{"compound": "Ca-substituted ZnS in the layered hexagonal phase, kept flat, with Ca at 4.17% cation-site occupancy", "system": "σ = 0, single SQS configuration, Zn₄₆Ca₂S₄₈", "method": "HSE06 on r2SCAN+rVV10 geometries", "remark": "not checked against measurements", "highest filled level relative to the wurtzite phase's (aligned at the anions) [eV]": 0.17, "lowest empty level relative to the wurtzite phase's (aligned at the anions) [eV]": -0.67}
{"compound": "layered hexagonal phase of GaN containing lithium at 8.33% and silicon at 16.7% of the cation sites, constrained to stay flat", "system": "σ = 0, single SQS configuration, Ga₃₆Si₈Li₄N₄₈", "method": "HSE06 on r2SCAN+rVV10 geometries", "remark": "not checked against measurements", "highest filled level relative to the wurtzite phase's (aligned at the anions) [eV]": -0.03, "lowest empty level relative to the wurtzite phase's (aligned at the anions) [eV]": -0.23}
{"compound": "rs-GaN with 4.17 cation% Sr and 4.17 cation% Sn", "system": "σ = 0, single SQS configuration, Ga₄₄Sr₂Sn₂N₄₈", "method": "HSE06 on r2SCAN+rVV10 geometries", "remark": "not checked against measurements", "highest filled level relative to the wurtzite phase's (aligned at the anions) [eV]": 0.03, "lowest empty level relative to the wurtzite phase's (aligned at the anions) [eV]": -1.10}
{"compound": "rs-ZnO with 16.7 cation% Na and 16.7 cation% Ga", "system": "σ = 0, single SQS configuration, Zn₃₂Na₈Ga₈O₄₈", "method": "HSE06 on r2SCAN+rVV10 geometries", "remark": "not checked against measurements", "highest filled level relative to the wurtzite phase's (aligned at the anions) [eV]": -0.68, "lowest empty level relative to the wurtzite phase's (aligned at the anions) [eV]": 0.43}
{"compound": "rs-AlN with 8.33 cation% Be and 8.33 cation% Zr", "system": "σ = 0, single SQS configuration, Al₄₀Be₄Zr₄N₄₈", "method": "HSE06 on r2SCAN+rVV10 geometries", "remark": "not checked against measurements", "highest filled level relative to the wurtzite phase's (aligned at the anions) [eV]": 0.59, "lowest empty level relative to the wurtzite phase's (aligned at the anions) [eV]": -0.09}
{"compound": "rock salt AlN with Mg on 25% of the cation sites and Ge on 25% of the cation sites", "system": "stress-free, one quasi-random Al24Mg12Ge12N48 cell", "method": "HSE06 on r2SCAN+rVV10 geometries", "remark": "not checked against measurements", "highest filled level relative to the wurtzite phase's (aligned at the anions) [eV]": -0.42, "lowest empty level relative to the wurtzite phase's (aligned at the anions) [eV]": 0.13}
{"compound": "ZB AlN containing 8.33% calcium and 8.33% tin (cation basis)", "system": "σ = 0, single SQS configuration, Al₄₀Ca₄Sn₄N₄₈", "method": "HSE06 on r2SCAN+rVV10 geometries", "remark": "not checked against measurements", "highest filled level relative to the wurtzite phase's (aligned at the anions) [eV]": 0.10, "lowest empty level relative to the wurtzite phase's (aligned at the anions) [eV]": -0.12}
{"compound": "ZB GaN containing 25% beryllium and 25% hafnium (cation basis)", "system": "σ = 0, single SQS configuration, Ga₂₄Be₁₂Hf₁₂N₄₈", "method": "HSE06 on r2SCAN+rVV10 geometries", "remark": "not checked against measurements", "highest filled level relative to the wurtzite phase's (aligned at the anions) [eV]": -0.33, "lowest empty level relative to the wurtzite phase's (aligned at the anions) [eV]": -0.52}
{"compound": "Be-substituted Zn₀.₆₇Mg₀.₃₃O in the layered hexagonal phase, kept flat, with Be at 4.17% cation-site occupancy", "system": "σ = 0, single SQS configuration, Zn₃₀Mg₁₆Be₂O₄₈", "method": "HSE06 on r2SCAN+rVV10 geometries", "remark": "not checked against measurements", "highest filled level relative to the wurtzite phase's (aligned at the anions) [eV]": 0.25, "lowest empty level relative to the wurtzite phase's (aligned at the anions) [eV]": 0.10}
{"compound": "planar-constrained layered hexagonal phase of Al₀.₆₇Sc₀.₃₃N with 8.33% of the cations replaced by Hf and 8.33% of the anions by C", "system": "σ = 0, single SQS configuration, Al₂₈Sc₁₆Hf₄C₄N₄₄", "method": "HSE06 on r2SCAN+rVV10 geometries", "remark": "not checked against measurements", "highest filled level relative to the wurtzite phase's (aligned at the anions) [eV]": 0.82, "lowest empty level relative to the wurtzite phase's (aligned at the anions) [eV]": -0.72}
{"compound": "rs-GaN with 12.5 cation% Li and 25 cation% Zr", "system": "σ = 0, single SQS configuration, Ga₃₀Zr₁₂Li₆N₄₈", "method": "HSE06 on r2SCAN+rVV10 geometries", "remark": "not checked against measurements", "highest filled level relative to the wurtzite phase's (aligned at the anions) [eV]": -0.19, "lowest empty level relative to the wurtzite phase's (aligned at the anions) [eV]": -0.42}
{"compound": "layered hexagonal phase of GaN containing magnesium at 16.7% and tin at 16.7% of the cation sites, constrained to stay flat", "system": "σ = 0, single SQS configuration, Ga₃₂Mg₈Sn₈N₄₈", "method": "HSE06 on r2SCAN+rVV10 geometries", "remark": "not checked against measurements", "highest filled level relative to the wurtzite phase's (aligned at the anions) [eV]": 0.34, "lowest empty level relative to the wurtzite phase's (aligned at the anions) [eV]": 0.13}
{"compound": "zinc blende AlN doped with 25% Y on the cation sites", "system": "σ = 0, single SQS configuration, Al₃₆Y₁₂N₄₈", "method": "HSE06 on r2SCAN+rVV10 geometries", "remark": "not checked against measurements", "highest filled level relative to the wurtzite phase's (aligned at the anions) [eV]": -0.29, "lowest empty level relative to the wurtzite phase's (aligned at the anions) [eV]": -0.18}
{"compound": "rock salt Zn0.67Mg0.33O with Se on 8.33% of the anion sites", "system": "σ = 0, single SQS configuration, Zn₃₂Mg₁₆O₄₄Se₄", "method": "HSE06 on r2SCAN+rVV10 geometries", "remark": "not checked against measurements", "highest filled level relative to the wurtzite phase's (aligned at the anions) [eV]": 0.59, "lowest empty level relative to the wurtzite phase's (aligned at the anions) [eV]": 0.35}
{"compound": "layered hexagonal phase of Al₀.₆₇Sc₀.₃₃N containing zinc at 8.33% and titanium at 8.33% of the cation sites, constrained to stay flat", "system": "σ = 0, single SQS configuration, Al₂₄Sc₁₆Ti₄Zn₄N₄₈", "method": "HSE06 on r2SCAN+rVV10 geometries", "remark": "not checked against measurements", "highest filled level relative to the wurtzite phase's (aligned at the anions) [eV]": 0.74, "lowest empty level relative to the wurtzite phase's (aligned at the anions) [eV]": -0.36}